Simulation summary

Sn_Ga point defect close to the interface of amorphous HfO$_2$ on amorphous InGa$_3$Zn$_2$O$_8$ (distance to interface 2 = 0.4 Å, in a-InGa$_3$Zn$_2$O$_8$, O coordination number 4) was studied in hybrid DFT (HSE06) (remark: one site in one model; this method missed its lab check), where its isotropic Sn-119 hyperfine coupling of the atom with the most spin (charge state 0) equals -17926.2 MHz.